First-principles data

Formula  Case  Method  Remark  Oxygen K-edge XAS onset (0.25 Mb cross-section threshold) [eV]  Absorption-weighted mean photon energy ⟨E⟩ at the O K edge from 528 to 548 eV [eV]  X-ray absorption peak energy E$_p$ (O K edge, 1st of 3 peaks) [eV]  E$_{peak}$ (O K-edge XAS, 2nd of 3 peaks) [eV]  E$_{peak}$ (O K-edge absorption, peak 3 of 3) [eV]
InGaZnO$_4$ (amorphous, low density, 5.53 g/cm³)  O atom (of a hydroxyl; neighbours In at 2.19 Å (which has 6 O), In at 2.20 Å (6 O); H at 0.965 Å; 0.97 Å from the defect) at interstitial H (charge +1; as a hydroxyl; nearest metals In at 2.7 Å, In at 2.7 Å, Ga at 2.9 Å, In at 3.6 Å and Ga at 4.0 Å), 1 eV broadening, energy scale calibrated to ZnO's measured peak  r2SCAN with a full core hole  such values missed their lab check; a learned potential made the glass  532.62  539.16  534.7  537.6  539.7